Computed values

Task: estimate the LC-ωPBE-D3(BJ)/SMD//B3LYP-D4 result for the oxidation of the Si–H bond in the SiGe cluster model SiH(GeH3)2–H by HO2⁻ in water (3 extra explicit H2O, [etchant] = 1 M, multistep oxidation pathway) (remark: this method missed its lab check).
Answer: reactant-complex free energy at 25 °C, referenced to the free reactants 20.1 kJ/mol, Gibbs free energy of the first transition state (Si-O bond formation) relative to the separated reactants at 25 °C 36.0 kJ/mol, G(adduct intermediate) − G(separated reactants) at 25 °C 27.2 kJ/mol, free energy of the second transition state (H–O bond forming, Si–H and O–O bonds breaking, hydrogen transfer) with respect to the isolated reactants at 25 °C 113.3 kJ/mol and G(product complex) − G(separated reactants) at 25 °C -412.9 kJ/mol

Task: estimate the r²SCAN+rVV10 result for the reaction Co(CO)3(NO) → Co(CO)2(NO)* + CO on a-Si3N4 with 4.3 NH2/nm² and 4.3 NH/nm² (surface cell area 1.16 nm²) (remark: its edge-sharing tetrahedra may be unusually reactive; one patch of a glass that a learned potential made; the slab has a lower form).
Answer: d(Co–N) of the new bond in the product 2.08 Å

Task: estimate the rev-vdW-DF2//r²SCAN+rVV10 result for the reaction [C5H14NSi]* + RuCp2 → C5H5* + [C5H14NSi]Ru(C5H5)* (RuCp2 = bis(cyclopentadienyl)ruthenium) at a full inhibitor layer of (dimethylamino)trimethylsilane (bound by SiMe3(NMe2) → SiC5H14N* + ½ H2; 1.9 per nm²) on clean Ru(0001) surface (surface cell area 1.57 nm²) (remark: not checked against measurements; from a constrained structure, not a true saddle).
Answer: TS energy relative to separated reactants 2.91 eV and activation energy from the adsorbed state 3.39 eV

Q: What does r2SCAN give for wurtzite ZnO with Na on 4.17% of the cation sites and B on 4.17% of the cation sites (stress-free, one quasi-random Zn44Na2B2O48 cell) (remark: the same calculation in r2SCAN+rVV10 missed its lab check)?
A: The ε_∞,⊥ is 4.19 and the ion-clamped dielectric constant parallel to c is 4.24.

Task: estimate the ωB97M-V//ωB97X-D3(BJ) result for the gas-phase dissociation Sb(OH)3 → Sb(OH)2 + OH (remark: not checked against measurements).
Answer: D_0 3.81 eV

Task: estimate the HSE06 on r²SCAN geometries result for an O atom (neighbours Ga at 1.86 Å (which has 4 O), In at 2.20 Å (5 O), In at 2.32 Å (5 O), In at 2.43 Å (5 O); 2.75 Å from the defect) at an O vacancy holding one H (charge +1; as H on metal; the missing O was bonded to 1 In, 1 Ga and 1 Zn; nearest metals Zn at 1.8 Å, In at 2.0 Å, Ga at 2.8 Å, Zn at 3.0 Å and Zn at 3.3 Å) in amorphous InGaZnO4 with a low mass density of 5.24 g cm⁻³ (remark: such values missed their lab check; a learned potential made the glass; the structure isn't a minimum in HSE06; the sign means little, as η is near 1).
Answer: electric quadrupole coupling constant C_Q of the O-17 nucleus 3.39 MHz and EFG asymmetry parameter η 0.97

Task: estimate the RPBE on rescaled rev-vdW-DF2 geometries result for substitutional Ga at the Nb site 0.7 Å below the Si-terminated NbSi2(10-12) surface (remark: the same calculation in rev-vdW-DF2 missed its lab check on pure metals).
Answer: Ga-on-Nb defect formation energy E_f (chemical potentials: gas-phase GaH3 − 3/2 H2 for Ga, elemental solid for Nb) 0.36 eV and energy of the impurity at this site relative to the same kind of site 4.1 Å deep (negative means more stable here) -2.28 eV

Q: What does binary-encounter-Bethe (BEB) theory on Hartree-Fock orbitals with an ωB97M-V threshold give for gaseous GaCl2(NH2) (name: amidodichlorogallium) (remark: not checked against measurements)?
A: The total cross section for ionization by electron impact at 12 eV is 0.164 Å², the total cross section for ionization by electron impact at 15 eV is 1.31 Å², the total cross section for ionization by electron impact at 20 eV is 3.90 Å², the total cross section for ionization by electron impact at 30 eV is 7.41 Å², the total cross section for ionization by electron impact at 50 eV is 10.4 Å² and the total cross section for ionization by electron impact at 70 eV is 11.0 Å².

Q: What does harmonic transition-state theory on optB88-vdW//rev-vdW-DF2 give for the reaction CH3C(O)NCH2* + O* → CH3C(O)NCH* + OH* on Ni(111) (remark: the same calculation in rev-vdW-DF2 missed its lab check on barriers)?
A: The base-10 logarithm of the per-site forward rate constant in s⁻¹ at 200 °C and unit coverages is -0.9, the base-10 logarithm of the per-site forward rate constant in s⁻¹ at 300 °C and unit coverages is 1.6, the base-10 logarithm of the per-site forward rate constant in s⁻¹ at 400 °C and unit coverages is 3.4 and the log10 of the reverse rate constant in s⁻¹ at 300 °C, per site at unit coverages is 3.8.

Task: estimate the B2GP-PLYP-D3(BJ)//ωB97X-D3(BJ) result for gaseous Ti(CF3)(OMe)3 (name: trimethoxo(trifluoromethyl)titanium) (remark: not checked against measurements).
Answer: vertical ionisation energy (VIE) 9.90 eV, ionization energy (adiabatic) 8.69 eV, vertical EA -0.27 eV, adiabatic electron affinity EA_ad 0.85 eV and vertical electron detachment energy of the anion 1.72 eV

Q: What does transition-state theory on ωB97M-V//r²SCAN+rVV10 give for the ligand transfer F* + AlCl(CH3)2 → CH3* + AlFCl(CH3), which hands CH3 to a top Sc atom (originally bonded to 5 F) on ScF3(100) at its fivefold site (1.62 nm² cell) (remark: r2SCAN+rVV10 missed its lab check on barriers; a higher saddle may lie on the way; a lower path may exist; the barrier may be largely the molecule's release from another site; the products lie above the transition state)?
A: The log10 of the unimolecular rate constant in s⁻¹ at 150 °C, adsorbed state to transition state is 3.0, the log10 of the unimolecular rate constant in s⁻¹ at 250 °C, adsorbed state to transition state is 4.6 and the log10 of the unimolecular rate constant in s⁻¹ at 350 °C, adsorbed state to transition state is 5.6.

Task: estimate the transition-state theory on r²SCAN+rVV10 result for bis(ethylcyclopentadienyl)ruthenium adsorbed on amorphous Al2O3 with 7.2 OH per nm² (1.11 nm² cell) (remark: not checked against measurements; includes a surface proton's move; one patch of a glass that a learned potential made; the slab has a lower form).
Answer: Arrhenius activation energy for molecular desorption (250 °C) 1.03 eV, log10 A (s⁻¹), molecular desorption, 250 °C 17.8, log10 of the rate constant for non-dissociative desorption in s⁻¹ at 150 °C 5.5, log10 of the rate constant for non-dissociative desorption in s⁻¹ at 250 °C 7.8, log10 of the rate constant for non-dissociative desorption in s⁻¹ at 350 °C 9.4 and log10 of the rate constant for non-dissociative desorption in s⁻¹ at 450 °C 10.5

Q: What does scalar-relativistic Hartree-Fock give for a pair of neutral In and Xe atoms in vacuum (zero of energy at infinitely separated atoms, lowest electronic state obtained) (remark: not checked against measurements)?
A: The energy relative to the separated atoms at R = 1.4 Å is 65.34 eV, the energy relative to the separated atoms at R = 1.5 Å is 46.45 eV, the energy relative to the separated atoms at R = 1.6 Å is 33.42 eV, the energy relative to the separated atoms at R = 1.8 Å is 17.70 eV, the energy relative to the separated atoms at R = 2 Å is 9.591 eV and the energy relative to the separated atoms at R = 2.2 Å is 5.322 eV.

Task: estimate the RPBE//rev-vdW-DF2 result for the reaction star-C4* → CCC* + C* on Si-terminated MnP-type RhSi(011) (axes b < a < c) (star-C4: three bare carbon atoms around a fourth) (remark: not checked against measurements).
Answer: ΔE_rxn (species adsorbed separately) -0.43 eV

Task: estimate the PBEsol result for Mo_i diffusion in Si (path: the lowest for long-range travel, charge 0) (remark: a change of spin could lower the barrier).
Answer: diffusion barrier 2.45 eV

Q: What does HSE06 on r²SCAN geometries give for a Ga atom (neighbours O at 1.84, 1.86, 1.89, 1.96 and 2.06 Å; nearest metal Ga at 2.84 Å; 2.56 Å from the defect) at an O vacancy (charge +2; the missing O was bonded to 3 Ga; nearest metals Ga at 2.3 Å, Ga at 2.3 Å, Ga at 2.6 Å, Ga at 2.8 Å and Ga at 3.5 Å) in amorphous Ga-Zn oxide (Ga:Zn = 5:1) (remark: such values missed their lab check; a learned potential made the glass)?
A: The ⁷¹Ga quadrupolar coupling constant C_Q is 22.4 MHz and the EFG asymmetry parameter η is 0.81.

Q: What does harmonic transition-state theory on r²SCAN+rVV10//rev-vdW-DF2 give for the elementary step Al(Me-AMD)I* → AlI* + Me-AMD* over the Al–Ir-terminated (110) surface of IrAl (Me-amd: N,N'-dimethylacetamidinate) (remark: the same calculation in rev-vdW-DF2 missed its lab check on barriers; DFT didn't follow the whole path)?
A: The log10 k_f(200 °C) in s⁻¹ is 3.6, the log10 k_f(300 °C) in s⁻¹ is 5.0, the log10 k_f(400 °C) in s⁻¹ is 5.9 and the log10 of the reverse rate constant in s⁻¹ at 300 °C, per site at unit coverages is 10.1.

Q: What does HISS give for an O dangling bond backed by a single Si near the interface of amorphous SiO2 deposited on monolayer MoS2 (0.5 Å from interface 1 on the amorphous SiO2 side) (remark: one site in one model; includes a wider rearrangement of the stack; not converged with the cell's size; the same calculation in HSE06 missed its lab check)?
A: The thermodynamic charge transition level ε(+1/-1) relative to the valence band maximum of monolayer MoS2 is 1.02 eV.

Q: What does PBE0-D3(BJ)/SMD//B3LYP-D4 give for the aqueous oxidation of the Si-B bond of SiH2(OH)-BH3⁻ (a cluster model of boron-doped silicon) by peracetic acid (oxidation by a one-step mechanism, 1 mol dm⁻³ etchant, 3 explicit water molecules added) (remark: this method missed its lab check)?
A: The reactant-complex free energy at 25 °C, referenced to the free reactants is 15.9 kJ/mol, the Gibbs energy of activation Δ‡G at 25 °C referenced to the separated reactants (Si–O and B–O bond making, Si–B and O–O bond breaking) is 88.9 kJ/mol and the G(product complex) − G(separated reactants) at 25 °C is -463.6 kJ/mol.

Q: What does PBEsol give for Mo at the Rh/SiO2 coincidence phase boundary, (111) plane of Rh against the O-terminated (0001) plane of α-quartz SiO2 (interfacial solute density of one atom per 0.81 nm², 13:4 surface cells in coincidence at 13.9°, SiO2 side strained by -1.5% and -1.5%) (remark: not checked against measurements; an idealized interface, with no sites tried inside the SiO2)?
A: The solute segregation energy to the lowest-energy site from a substitutional site in bulk Rh (negative if bound) is -1.06 eV.

Q: What does ωB97M-V//ωB97X-D3(BJ) give for the gas-phase dissociation SnMe3(GeH3)⁻ → SnMe2(GeH3)⁻ + CH3 (remark: not checked against measurements; the ion is at best metastable)?
A: The 0 K dissociation energy is 0.76 eV.

Q: What does rev-vdW-DF2 give for W(C5H5)(CO)3H(s) (molecular solid, P21/c, 4 f.u. per primitive cell) (remark: this method missed its lab check on differences between like compounds; melting and decomposition are ignored; this method overstates metal-organics' vapor pressures, on average over tenfold; this functional's sublimation energies depend on the pseudopotentials)?
A: The common logarithm of the equilibrium vapor pressure in Pa at 25 °C is 0.4, the common logarithm of the equilibrium vapor pressure in Pa at 75 °C is 2.6, the common logarithm of the equilibrium vapor pressure in Pa at 125 °C is 4.2 and the temperature at which the vapour pressure of the solid reaches 1 Torr is 336 K.

Q: What does DD-r²SCAN give for Re on Hf's site in monoclinic HfO2 in P21/c (net spin 1 μB at charge -2 and 0 μB at charge -3, in a metastable form at charge -2) (remark: one charge is never the lowest (negative U); the host also self-traps holes; such values missed their lab check)?
A: The vertical transition energy for radiative hole capture, initial charge state -3 is 4.47 eV and the vertical photoionization energy for hole emission from charge state -2 is 6.29 eV.

Q: What does RPBE ΔSCF on r²SCAN+rVV10 geometries give for a surface Mo atom (bonded to 10 Mo, and to Si of the adsorbate; level with the adsorbate-free surface's top heavy atom) beside reacted SiF4 (split into F3Si (on Mo) and F (on Mo)) on clean Mo(110) surface (0.89 nm⁻² coverage) (remark: its lab check passed, but had no case like this; other products may be lower)?
A: The E_B(Mo 3d5/2) (E_F = 0, calibrated to one experimental line) is 227.49 eV and the Mo 3d5/2 binding energy shift relative to the substrate peak is -0.40 eV.

Task: estimate the r²SCAN+rVV10 result for an Zr(0001) substrate with a pseudomorphic Al coating (3 ML thick) (remark: the slab's magnetism may be an artefact).
Answer: electronic work function (EWF) 4.46 eV, shortest distance between the first layer and substrate Zr atoms 2.99 Å and size of the outermost atomic layer's Hirshfeld spin moment, per atom 0.00 Bohr magnetons

Task: estimate the scalar-relativistic MP2 result for a pair of neutral As and Rb atoms in vacuum (zero of energy at infinitely separated atoms, lowest electronic state obtained) (remark: not checked against measurements).
Answer: energy relative to the separated atoms at R = 0.4 Å 3709.9 eV, energy relative to the separated atoms at R = 0.45 Å 2644.6 eV, energy relative to the separated atoms at R = 0.5 Å 1948.3 eV, energy relative to the separated atoms at R = 0.6 Å 1096.7 eV, energy relative to the separated atoms at R = 0.7 Å 613.5 eV and energy relative to the separated atoms at R = 0.8 Å 367.9 eV

Q: What does RPBE//rev-vdW-DF2 give for MoF5* + SiCl3* → MoF4* + SiCl3F* on tetragonal MoSi2(112) (Si termination) (remark: a lower path, on which other bonds change too, may exist; further bonds break past the saddle)?
A: The ΔE‡ from the separately adsorbed reactants is 1.30 eV.

Task: estimate the r2SCAN result for Ti-site Cl at the (101) twin boundary in the C54 phase of TiSi2 (substituting on the most open Ti site, one solute atom per 0.80 nm², with a the shortest axis and c the longest) (remark: not checked against measurements; the solute relaxes over 1 Å off that site).
Answer: bulk-to-segregation-site energy difference for the solute, substitutional in bulk TiSi2 as reference (negative = exothermic segregation) -0.29 eV

Q: What does PBE0-D3(BJ)//ωB97X-D3(BJ) give for the gas-phase DI process e⁻ + CHF2CN → 2e⁻ + CHF2⁺ + CN (parent molecule: difluoroacetonitrile)?
A: The thermochemical threshold at 0 K is 13.64 eV.

Q: What does a mean-field microkinetic model on RPBE//rev-vdW-DF2 (worse than guessing on published processes) give for thermal ALD of RhAl on Al/Rh-terminated RhAl(110) from [RhCl(CO)2]2, then AlH3(N(CH3)3) (doses: 10 Pa for 2 s then 100 Pa for 10 s, with 5 s purges) (remark: this model missed its lab check; growth from the precursor alone may be false; the model has no sink for the precursor's carbon, so any that stays limits growth; growth, with solid C favoured; the co-reactant alone keeps depositing its own metal)?
A: The net Al gain per ALD cycle at a substrate temperature of 100 °C is 21 atoms/nm² and the net Rh gain per ALD cycle at a substrate temperature of 100 °C is 21 atoms/nm².

Task: estimate the scalar-relativistic r²SCAN result for a pair of neutral Be and Ru atoms in vacuum (energetically most favorable electronic state identified).
Answer: gap from the lowest to the next electron configuration found with the atoms 1.6 Å apart 0.40 eV and gap from the lowest to the next electron configuration found with the atoms 1.8 Å apart 0.29 eV

Q: What does HSE06 on r²SCAN geometries give for an H atom (neighbours Zn at 1.65 Å (which has 3 O), In at 2.10 Å (5 O); nearest O at 2.63 and 2.78 Å) at an O vacancy holding one H (charge +1; as H on metal; the missing O was bonded to 1 In and 2 Zn; nearest metals Zn at 1.8 Å, In at 2.0 Å, Zn at 2.8 Å, Zn at 2.9 Å and Zn at 3.0 Å) in amorphous In-Ga-Zn oxide (In:Ga:Zn = 1:1:2) (remark: such values missed their lab check, which had only other elements; a learned potential made the glass)?
A: The nuclear quadrupole coupling constant C_Q of ²H is 0.044 MHz and the EFG asymmetry parameter η is 0.63.